the reactant complex of the gas-phase abstraction Si(CH3)3(N(CH3)2) + Cl → Si(CH2)(CH3)2(N(CH3)2) + HCl, doublet; ωB97X-D3(BJ); C-H distance (bond that the reaction breaks): 1.10 Å; C-H Mayer bond order (bond that the reaction breaks): 0.92; Cl-H distance (bond that the reaction forms): 2.91 Å; Cl-H Mayer bond order (bond that the reaction forms): 0.00
transition state for the gas-phase abstraction reaction Al(C2H5)3 + NH2 → Al(CH3CH)(C2H5)2 + NH3, doublet pathway; ωB97X-D3(BJ); C-H distance (breaking bond): 1.38 Å; C-H Mayer bond order (breaking bond): 0.46; N-H distance (forming bond): 1.38 Å; N-H Mayer bond order (forming bond): 0.36
gas-phase abstraction Co(EtCp)2 + CH3 → Co(cyclo[C(CH2CH2)CHCHCHCH])(EtCp) + CH4; ωB97X-D3(BJ); C-H distance (reacting bond in the first reactant): 1.10 Å; C-H Mayer bond order (reacting bond in the first reactant): 0.97; Hirshfeld charge on the Co in the first reactant: 0.11 e; Hirshfeld charge on the C at the reaction site in the first reactant: -0.12 e
the product complex of the gas-phase abstraction Al(CH3CH(CH3)O)(CH3)2 + O → Al(CH3CH(CH2)O)(CH3)2 + OH, triplet; ωB97X-D3(BJ); C-H distance (bond that the reaction breaks): 2.79 Å; C-H Mayer bond order (bond that the reaction breaks): 0.02; O-H distance (bond that the reaction forms): 0.96 Å; O-H Mayer bond order (bond that the reaction forms): 0.93
gas-phase abstraction Rh(EtCp)(CO)2 + H → Rh(cyclo[C(CHCH3)CHCHCHCH])(CO)2 + H2; ωB97X-D3(BJ); C-H distance (reacting bond in the first reactant): 1.10 Å; C-H Mayer bond order (reacting bond in the first reactant): 0.94; Hirshfeld charge on the Rh in the first reactant: 0.21 e; Hirshfeld charge on the C at the reaction site in the first reactant: -0.07 e